orthorhombic CBr$_{2}$Se$_{4}$ (space group Pna2$_{1}$, no. 33), 1.5 GPa; DD-RSH-CAM; calculated VBM–CBM gap: 2.26 eV